First-principles data

* CdBeF4 in I41/a, temperature: 300: Boltzmann equation in r2SCAN Tr(κL)/3 at 300 K from DFT (r2SCAN) and the Boltzmann transport equation 3.56 W/m-K